PrLi₃Sb₂ (space group P3̄m1, no. 164) by r²SCAN + spin-orbit coupling (remark: The undoped crystal's own electrons and holes change the coefficient by 10 μV/K or more up to 10¹⁹ per cm³ at 300 K, up to 10²⁰ at 600 K and up to 10²⁰ at 900 K, and the second set's often at heavier doping and lower temperature too. Those values, of which some even have their sign reversed, hang on the overlap, and on giving electrons and holes the same relaxation time. r2SCAN can close a real gap. In the DFT code and without spin-orbit coupling, HSE06 gives these bands a gap of 0.07 eV) → intrinsic carrier density at 300 K 3.2e+19 cm⁻³, intrinsic carrier density at 600 K 5.3e+19 cm⁻³, intrinsic carrier density at 900 K 8.5e+19 cm⁻³
Sr2SnTe3 (space group Immm) by HSE06 + spin-orbit coupling → intrinsic carrier density at 900 K 1.1e+16 cm⁻³
InSbS (space group Cm, no. 8) by HSE06 + spin-orbit coupling → intrinsic carrier density at 600 K 2.6e+14 cm⁻³, intrinsic carrier density at 900 K 2.7e+16 cm⁻³
NaCl-type LaSb by r²SCAN + spin-orbit coupling (remark: The undoped crystal's own electrons and holes change the coefficient by 10 μV/K or more up to 10²⁰ per cm³ at 300 K, up to 10²⁰ at 600 K and up to 10²⁰ at 900 K, and the second set's often at heavier doping and lower temperature too. Those values, of which some even have their sign reversed, hang on the overlap, and on giving electrons and holes the same relaxation time. r2SCAN can close a real gap. HSE06 gives these bands no gap) → intrinsic carrier density at 300 K 1.2e+20 cm⁻³, intrinsic carrier density at 600 K 1.4e+20 cm⁻³, intrinsic carrier density at 900 K 1.8e+20 cm⁻³
Sc₄O₄Se₃ (space group Amm2, no. 38) by HSE06 + spin-orbit coupling → intrinsic carrier density at 900 K 2.6e+16 cm⁻³
ordered CaTe₀.₈Se₀.₂ (space group Immm, no. 71) by r²SCAN + spin-orbit coupling → intrinsic carrier density at 900 K 1.8e+15 cm⁻³
TaScSr₂S₆ (space group P2₁/c, no. 14) by r²SCAN + spin-orbit coupling (remark: The undoped crystal's own electrons and holes change the coefficient by 10 μV/K or more up to 10¹⁸ per cm³ at 900 K, and the second set's often at heavier doping and lower temperature too. Those values hang on the gap, and on giving electrons and holes the same relaxation time. r2SCAN usually makes a gap too narrow. HSE06 gives these bands a gap of 1.62 eV) → intrinsic carrier density at 600 K 1.2e+15 cm⁻³, intrinsic carrier density at 900 K 1.4e+17 cm⁻³
Sr2AgCuO4 (space group P4/mmm) by r²SCAN + spin-orbit coupling (remark: The undoped crystal's own electrons and holes change the coefficient by 10 μV/K or more up to 10²¹ per cm³ at 300 K, up to 10²¹ at 600 K and up to 10²¹ at 900 K, and the second set's often at heavier doping and lower temperature too. Those values hang on the overlap, and on giving electrons and holes the same relaxation time. r2SCAN can close a real gap. HSE06 gives these bands no gap) → intrinsic carrier density at 300 K 1.4e+21 cm⁻³, intrinsic carrier density at 600 K 1.5e+21 cm⁻³, intrinsic carrier density at 900 K 1.5e+21 cm⁻³
Sn₆SiO₈ (space group F4̄3m, no. 216) by r²SCAN + spin-orbit coupling → intrinsic carrier density at 900 K 7.2e+15 cm⁻³
BeCu₂GeTe₄ (space group I4̄, no. 82) by r²SCAN + spin-orbit coupling (remark: The undoped crystal's own electrons and holes change the coefficient by 10 μV/K or more up to 10¹⁹ per cm³ at 300 K, up to 10²⁰ at 600 K and up to 10²⁰ at 900 K, and the second set's often at heavier doping and lower temperature too. Those values, of which some even have their sign reversed, hang on the gap, and on giving electrons and holes the same relaxation time. r2SCAN usually makes a gap too narrow. HSE06 gives these bands a gap of 0.52 eV) → intrinsic carrier density at 300 K 3.2e+18 cm⁻³, intrinsic carrier density at 600 K 1.5e+19 cm⁻³, intrinsic carrier density at 900 K 3.9e+19 cm⁻³
MgBi₂Se₄ (space group R3̄m, no. 166) by r²SCAN + spin-orbit coupling (remark: The undoped crystal's own electrons and holes change the coefficient by 10 μV/K or more up to 10¹⁸ per cm³ at 600 K and up to 10¹⁹ at 900 K, and the second set's often at heavier doping and lower temperature too. Those values, of which some even have their sign reversed, hang on the gap, and on giving electrons and holes the same relaxation time. r2SCAN usually makes a gap too narrow. HSE06 gives these bands a gap of 0.51 eV) → intrinsic carrier density at 300 K 2.2e+15 cm⁻³, intrinsic carrier density at 600 K 3.4e+17 cm⁻³, intrinsic carrier density at 900 K 2.8e+18 cm⁻³
TlPO₄ (space group Cmcm, no. 63) by r²SCAN + spin-orbit coupling → intrinsic carrier density at 900 K 1.1e+16 cm⁻³
BeNaAs (space group P6₃/mmc, no. 194) by r²SCAN + spin-orbit coupling → intrinsic carrier density at 900 K 1e+16 cm⁻³
Sr₅As₂P₆ (space group C2/m, no. 12) by HSE06 + spin-orbit coupling → intrinsic carrier density at 900 K 4.7e+15 cm⁻³
GaAuHf (space group P6̄m2, no. 187) by r²SCAN + spin-orbit coupling (remark: The undoped crystal's own electrons and holes change the coefficient by 10 μV/K or more up to 10²¹ per cm³ at 300 K, up to 10²¹ at 600 K and up to 10²¹ at 900 K, and the second set's often at heavier doping and lower temperature too. Those values, of which some even have their sign reversed, hang on the overlap, and on giving electrons and holes the same relaxation time. HSE06 gives these bands no gap) → intrinsic carrier density at 300 K 1e+21 cm⁻³, intrinsic carrier density at 600 K 1.1e+21 cm⁻³, intrinsic carrier density at 900 K 1.2e+21 cm⁻³
HgCdTe2 (space group P3m1) by HSE06 + spin-orbit coupling → intrinsic carrier density at 300 K 1.8e+15 cm⁻³, intrinsic carrier density at 600 K 1.7e+17 cm⁻³, intrinsic carrier density at 900 K 1.1e+18 cm⁻³